DFT results

crystal; symmetry; theory; remark; E_mix (ref. SrTaF₇ and SrNbF₇, both P21/m) [meV atom⁻¹]
monoclinic ordered SrTa₀.₅Nb₀.₅F₇; Pm; HSE; doubtful: it includes the strain energy of another functional's geometry; 0.001